* Al substituting for Ga near the a-HfO$_2$/a-InGaZnO$_4$ interface, in the amorphous InGaZnO$_4$, 6.4 Å away from interface 1: HSE06 (remark: one site in one model; shallow levels aren't counted) q for E$_{VBM}$ ≤ E$_F$ ≤ E$_{CBM}$ in a-InGaZnO$_4$ 0.00 e
* reaction Ir(EtCp)(cod)* → Ir(cyclo[C(CHCH3)CHCHCHCH])(cod)* + H* on Ir(111) precovered with 5.0 O per nm², 1.61 nm² cell, cod: 1,5-cyclooctadiene: harmonic transition-state theory on RPBE//rev-vdW-DF2 (remark: any barrier to entering the layer is left out; may be too fast, as any rise to the separated fragments isn't counted) log10 of the reactive sticking coefficient at 300 °C, neglecting site blocking by the layer -17.9
* the aqueous cleavage of the Si-O bond of Si(CH=CH2)(OH)2-OSiH3 (a cluster model of a low-k film or a silane's monolayer) by water (helped by H3PO4), 3 further explicit waters, etchant at 1 mol/L, associative path: ωB97M-V/SMD//B3LYP-D4 (remark: this method missed its lab check) G(reactant complex) − G(separated reactants) at 25 °C 12.8 kJ mol⁻¹, ΔG‡(TS1) vs. separated reactants (Si–O formation, 25 °C) 68.5 kJ mol⁻¹, Gibbs free energy of the first intermediate (adduct) relative to the separated reactants at 25 °C 65.3 kJ mol⁻¹, relative Gibbs energy of the adduct INT2 (25 °C, separated reactants as zero) 87.9 kJ mol⁻¹, TS3 free energy vs. free reactants (H transfer with Si-O bond rupture, 25 °C) 90.4 kJ mol⁻¹, Gibbs energy ΔG of the post-reactive complex relative to the reactants at infinite separation (25 °C) 45.6 kJ mol⁻¹
* acid-assisted Si–Cl hydrolysis of SiCl$_2$(OH)-Cl in water (acid: H$_3$O⁺), 3 extra explicit H2O, [etchant] = 1 M, associative pathway: ωB97M-V/SMD//B3LYP-D4 (remark: this method missed its lab check; probably too high, as the hydronium must stay beside the bond) electronic energy change on forming the reactant complex from the isolated reactants -26.5 kJ mol⁻¹, ΔE$_{elec}$ of TS1 (Si-O formation) vs. separated reactants 0.4 kJ mol⁻¹, electronic energy of the first intermediate (adduct) relative to the separated reactants -16.1 kJ mol⁻¹, electronic energy of the second saddle point (H transfer) relative to the separated-reactant asymptote -3.1 kJ mol⁻¹, relative electronic energy of the second intermediate (adduct, separated reactants set to zero) -17.6 kJ mol⁻¹, relative electronic energy of TS3 (Si-Cl scission, separated reactants set to zero) -12.8 kJ mol⁻¹
* monoclinic hafnia, complex of a F interstitial and a C-on-O substitution, charge 0, spin 1/2, on the O site with 3 Hf at a mean 2.08 Å, about C1 symmetry, nucleus: O with 4 Hf at 2.10 to 2.26 Å, 2.72 Å from the atom with the most spin: PBEsol on HSE06 geometries (remark: a lower, rearranged state exists) a$_{iso}$(¹⁷O) -14.4 MHz, ¹⁷O dipolar hyperfine coupling T (A∥ = a$_{iso}$ + 2T) -3.55 MHz, ¹⁷O quadrupolar coupling constant C$_Q$ -1.05 MHz, site spin magnetisation (Voronoi-cell integration) 0.028 electrons
* rutile TiO2 with 1 Sn for Ti in 8 formula units, (101) film clamped to the lattice of MoO2, space group P1: PBEsol (remark: not checked against measurements; for one orientation of the dopants) calculated E$_g$ 2.13 eV
* Ti(NH)I$_4$* dissociation to Ti(NH)I$_3$* + I* on the TiN(100) surface exposing both N and Ti: optB88-vdW//rev-vdW-DF2 (remark: this method puts whole depositions too far uphill) reaction energy at infinite separation of the adsorbed species -1.12 eV
* the aqueous cleavage of the Si-N bond of Si(OH)3-NHCH3 (a cluster model of SiCN) by F⁻, 3 further explicit waters, etchant at 1 mol/L, an alternative to the lowest path found, associative path: r2SCAN-D4/SMD//B3LYP-D4 (remark: this method missed its lab check; ωB97M-V's Si-N barriers are far below those from measured etch rates) largest free energy barrier at 25 °C measured from the reactants or any preceding minimum 42.2 kJ mol⁻¹
* perovskite SrTiO3, (001) film clamped to the lattice of SrVO3, space group I4cm, pseudocubic axes a ≤ b: r2SCAN+rVV10 (remark: not checked against measurements; the cell is polar, so this may be a frozen ferroelectric's response; omits the quantum motion that keeps real SrTiO3 non-polar) ionic polarisation using formal charges 15.8 μC/cm²
* amorphous In-Ga oxide (In:Ga = 2:1), In atom (bonded to 7 O; 2.70 Å from the defect) at interstitial H (charge +1; as a hydroxyl; nearest metals In at 2.4 Å, In at 2.6 Å, In at 2.7 Å, In at 2.7 Å and Ga at 2.9 Å): HSE06 on r2SCAN geometries (remark: such values missed their lab check, which had only other elements; a learned potential made the glass; the sign means little, as η is near 1) ¹¹⁵In quadrupole coupling C_Q (eQV_zz/h) -269 MHz
* isolated Ne⁰–Os⁰ atom pair, head-on approach along the lowest potential curve found, at the stated c.m. energy: scalar-relativistic CCSD(T) (remark: not checked against measurements; lacks spin-orbit coupling, which matters here) r$_{min}$(E = 1 eV) 2.132 Å, r$_{min}$(E = 3 eV) 1.798 Å, r$_{min}$(E = 10 eV) 1.480 Å, r$_{min}$(E = 30 eV) 1.221 Å, r$_{min}$(E = 100 eV) 0.955 Å
* B-substituted wurtzite GaN (16.7% cation-site substitution), (0001) film, +2% biaxial strain, one Ga$_{40}$B$_8$N$_{48}$ SQS: r2SCAN+rVV10 crystal density 5.813 g/cc, effective polar phonon frequency perpendicular to c 545 1/cm, effective polar phonon frequency for E ∥ c 551 1/cm